{"formula": "Cd₂Sn₄Zn₂O₇N", "sg": "P1", "case": "dopants close together", "xc": "r2SCAN+D3(BJ)", "remark": "doubtful: the reference from which the result counts may be unsound", "pair interaction energy E_int (negative values indicate attraction) [eV]": 0.197}
{"formula": "Pb6SbSnS8", "sg": "P1", "case": "far pair", "xc": "DFT-PBEsol", "pair interaction energy E_int (negative values indicate attraction) [eV]": 0.097}
{"formula": "In₇HgP₄As₄", "sg": "P1", "case": "distant pair", "xc": "r2SCAN-L", "remark": "doubtful: it includes the strain energy of another functional's geometry", "pair interaction energy E_int (negative values indicate attraction) [eV]": 0.083}
{"formula": "Nb₇ReRh₈", "sg": "I4/mmm", "case": "intermediate pair configuration", "xc": "MS0", "remark": "doubtful: it includes the strain energy of another functional's geometry", "pair interaction energy E_int (negative values indicate attraction) [eV]": 0.204}
{"formula": "Au2SiSb5Se6", "sg": "P1", "case": "close pair", "xc": "DFT-PBEsol", "remark": "doubtful: the reference from which the result counts may be unsound", "pair interaction energy E_int (negative values indicate attraction) [eV]": -0.102}
{"formula": "BiSb₁₁Te₁₂", "sg": "Pm", "case": "dopants close together", "xc": "r2SCANh", "remark": "doubtful: it includes the strain energy of another functional's geometry", "pair interaction energy E_int (negative values indicate attraction) [eV]": 0.004}
{"formula": "Ti₁₃Mo₁₃Si₂C₂₄", "sg": "P1", "case": "distant pair", "xc": "PET-MAD-S 1.6 (machine-learned potential)", "remark": "doubtful: the cells may differ in a second way, such as a distortion that only some of them made, so their differences needn't come from the stated change", "pair interaction energy E_int (negative values indicate attraction) [eV]": -1.265}
{"formula": "Fe4MnSi7", "sg": "C2/m", "case": "far pair", "xc": "rVV10", "remark": "doubtful: it includes the strain energy of another functional's geometry", "pair interaction energy E_int (negative values indicate attraction) [eV]": -0.173}
{"formula": "Zr₂Sc₁₆As₆P₉S₃", "sg": "P1̄", "case": "intermediate pair configuration", "xc": "PET-OMat-S (machine-learned potential)", "pair interaction energy E_int (negative values indicate attraction) [eV]": -0.006}
{"formula": "Cu₂As₂ClF₉", "sg": "P1", "case": "intermediate pair configuration", "xc": "r2SCANh", "remark": "not the ground state; doubtful: it includes the strain energy of another functional's geometry", "pair interaction energy E_int (negative values indicate attraction) [eV]": -0.215}
{"formula": "Pd9PtAl4", "sg": "P1", "case": "far pair", "xc": "r2SCAN+D3(BJ)", "remark": "doubtful: it includes the strain energy of another functional's geometry", "pair interaction energy E_int (negative values indicate attraction) [eV]": 0.162}
{"formula": "Al₂₅Te₂P₂₇", "sg": "R3m", "case": "distant pair", "xc": "r2SCAN+D3(BJ)-ATM", "remark": "doubtful", "pair interaction energy E_int (negative values indicate attraction) [eV]": -0.130}
{"formula": "Y₇AuO₁₂", "sg": "C2/c", "case": "distant pair", "xc": "PBE0", "remark": "doubtful: it includes the strain energy of another functional's geometry", "pair interaction energy E_int (negative values indicate attraction) [eV]": 0.006}
{"formula": "Ga8Al4As2BiSb9", "sg": "P3m1", "case": "middle pair", "xc": "r2SCAN+rVV10", "remark": "doubtful: it includes the strain energy of another functional's geometry", "pair interaction energy E_int (negative values indicate attraction) [eV]": -0.094}
{"formula": "Sc₃Ir₆Al₂Ga₁₉", "sg": "P1", "case": "intermediate pair configuration", "xc": "r2SCAN+SOC", "remark": "doubtful: it includes the strain energy of another functional's geometry", "pair interaction energy E_int (negative values indicate attraction) [eV]": -0.297}
{"formula": "Pd₂Au₁₆In₉", "sg": "Cm", "case": "distant pair", "xc": "hybrid DFT (HSE06)", "remark": "doubtful: it includes the strain energy of another functional's geometry", "pair interaction energy E_int (negative values indicate attraction) [eV]": -0.069}
{"formula": "Ir₄SeO₇", "sg": "P1", "case": "intermediate pair configuration", "xc": "r2SCAN+D3(BJ)", "remark": "doubtful: it includes the strain energy of another functional's geometry", "pair interaction energy E_int (negative values indicate attraction) [eV]": -0.845}
{"formula": "Hf₇PdN₈", "sg": "Cm", "case": "dopants close together", "xc": "hybrid DFT (HSE06)", "remark": "doubtful: it includes the strain energy of another functional's geometry", "pair interaction energy E_int (negative values indicate attraction) [eV]": -0.541}
{"formula": "Cu₆As₂PS₇", "sg": "Pm", "case": "distant pair", "xc": "PET-OMat-S (machine-learned potential)", "pair interaction energy E_int (negative values indicate attraction) [eV]": -0.040}
{"formula": "Na₁₀Pd₅S₉O", "sg": "Cm", "case": "dopants close together", "xc": "hybrid DFT (HSE06)", "remark": "doubtful: the reference from which the result counts may be unsound", "pair interaction energy E_int (negative values indicate attraction) [eV]": -0.343}
{"formula": "Al2Fe25", "sg": "I4/mmm", "case": "middle pair", "xc": "TM", "remark": "doubtful: it includes the strain energy of another functional's geometry", "pair interaction energy E_int (negative values indicate attraction) [eV]": 1.060}
{"formula": "Zn₁₅CdS₁₀Te₆", "sg": "P3m1", "case": "distant pair", "xc": "DFT-PBEsol", "pair interaction energy E_int (negative values indicate attraction) [eV]": -0.042}
{"formula": "Mg₂Ac₄Ni₂O₁₁N", "sg": "P4/mmm", "case": "intermediate pair configuration", "xc": "DFT (r2SCAN)", "remark": "doubtful: the reference from which the result counts may be unsound", "pair interaction energy E_int (negative values indicate attraction) [eV]": 0.020}
{"formula": "Cd₉Hg₆Te₂Se₁₃", "sg": "Cm", "case": "dopants close together", "xc": "HSEsol", "remark": "doubtful: it includes the strain energy of another functional's geometry", "pair interaction energy E_int (negative values indicate attraction) [eV]": -0.077}
{"formula": "Ga6Al15Si2P19", "sg": "Cm", "case": "close pair", "xc": "optPBE-vdW", "remark": "doubtful: it includes the strain energy of another functional's geometry", "pair interaction energy E_int (negative values indicate attraction) [eV]": -0.626}
{"formula": "Sc₁₃Ag₁₃S₂O₂₄", "sg": "P1̄", "case": "distant pair", "xc": "r2SCAN+SOC", "remark": "doubtful: it includes the strain energy of another functional's geometry", "pair interaction energy E_int (negative values indicate attraction) [eV]": -0.380}
{"formula": "Pd₇AuNi₄Zn₄", "sg": "Immm", "case": "dopants close together", "xc": "PET-OMat-S (machine-learned potential)", "remark": "doubtful: the cells may differ in a second way, such as a distortion that only some of them made, so their differences needn't come from the stated change", "pair interaction energy E_int (negative values indicate attraction) [eV]": -0.207}
{"formula": "Pt6NbAl8", "sg": "Cm", "case": "close pair", "xc": "hybrid DFT (HSE06)", "remark": "doubtful: it includes the strain energy of another functional's geometry", "pair interaction energy E_int (negative values indicate attraction) [eV]": -0.581}
{"formula": "Ge₈Ru₂AsP₇", "sg": "P1", "case": "dopants close together", "xc": "r2SCAN+D3(BJ)-ATM", "remark": "doubtful: it includes the strain energy of another functional's geometry", "pair interaction energy E_int (negative values indicate attraction) [eV]": 0.004}
{"formula": "Mo10B5C", "sg": "P2", "case": "close pair", "xc": "PET-OMat-S (machine-learned potential)", "remark": "doubtful: the cell, or its vacuum, may be too small for this result", "pair interaction energy E_int (negative values indicate attraction) [eV]": -0.240}
{"formula": "Nb₃Mo₉S₆As₂Se₁₆", "sg": "P321", "case": "intermediate pair configuration", "xc": "DFT (r2SCAN)", "remark": "doubtful: it includes the strain energy of another functional's geometry", "pair interaction energy E_int (negative values indicate attraction) [eV]": 0.044}
{"formula": "Ti₄Ta₄C₇N", "sg": "C2/m", "case": "dopants close together", "xc": "hybrid DFT (HSE06)", "remark": "doubtful: it includes the strain energy of another functional's geometry", "pair interaction energy E_int (negative values indicate attraction) [eV]": 0.131}